DFT-r2SCAN predicts that Sr6In2N(100) surface (#225) (outermost layer Sr4N, subsurface Sr and, on the other side, outermost layer Sr, subsurface 2 In) has a mean surface energy γ of 0.51 J/m^2 and an average isotropic surface stress (positive = tensile) of 0.1 N/m.